DFT results

Calculations on chalcopyrite CuGaSe2 [I-42d] (+1.5% biaxial strain in the (110) plane) with r²SCAN+D3(BJ) yield an elastic strain energy of 4.053 meV per atom and an average in-plane stress (σ_xx + σ_yy)/2 (tensile > 0) of 1.994 GPa.
With r²SCAN, we obtain for LaRh2Zn3 intermetallic [P6/mmm] a DOS near E_F (about ±0.4 eV) of 0.513 states/eV per atom.